Simulation summary

Q: What does r2SCAN give for Mg2AuGa8 [P4/mmm]?
A: The states at Fermi level with spin-orbit coupling is 0.39 per eV per atom.